DFT results

r²SCAN+rVV10 run on AlN (wurtzite), Mg content 16.7% and Si content 16.7% of cation sites, (0001) film, +1% biaxial strain, one Al₃₂Mg₈Si₈N₄₈ SQS, single-domain (remark: this method missed its lab check) finished: effective piezoelectric coefficient d33,f of a clamped film along the film normal = 5.12 pm/V
r²SCAN run on HfO₂:Ca (Pca2₁, 3.12% cation-site substitution, 1.56% of O sites vacant for charge balance), biaxially strained (0%) (001) film, one Hf₃₁CaO₆₃ special quasi-random supercell, monodomain state, direction 1 the long axis and direction 3 the polar axis, with P measured from fluorite (remark: not checked against measurements) finished: effective piezoelectric coefficient d33,f of a clamped film along the film normal = -2.94 pm/V